{"compound": "the gas-phase ion-pair formation e⁻ + SnH3(CF3) → SnH3⁺ + CF3⁻ + e⁻", "method": "B2GP-PLYP-D3(BJ)//ωB97X-D3(BJ)", "remark": "not checked against measurements", "thermochemical threshold energy at 0 K [eV]": 8.71}
{"compound": "gas-phase dissociative electron attachment e⁻ + nacnac → CH3NC(CH3)CHC(CH3)NCH2⁻ + H", "system": "parent molecule: the neutral radical of the N,N'-dimethyl-2,4-pentanediiminato ligand", "method": "PBE0-D3(BJ)//ωB97X-D3(BJ)", "remark": "not checked against measurements", "thermochemical threshold energy at 0 K [eV]": 1.52}